{"formula": "glassy InGaZnO₄", "case": "O atom (neighbours Ga at 1.95 Å (which has 5 O), Zn at 2.01 Å (5 O), Zn at 2.06 Å (3 O), Zn at 2.07 Å (4 O), In at 2.42 Å (6 O); 2.46 Å from the defect) at an O vacancy holding two H (charge +1; as two H on metals; the missing O was bonded to 1 Ga and 3 Zn; nearest metals Zn at 1.8 Å, Zn at 1.9 Å, Zn at 2.6 Å, Ga at 3.1 Å and In at 3.4 Å)", "xc": "LAK on r²SCAN geometries", "remark": "a learned potential made the glass; the structure isn't a minimum in HSE06; this form is never the stable one in HSE06", "local s spin magnetization inside the PAW sphere [electrons]": 0.004, "spin-up minus spin-down p occupancy of the atom's PAW sphere [electrons]": 0.110}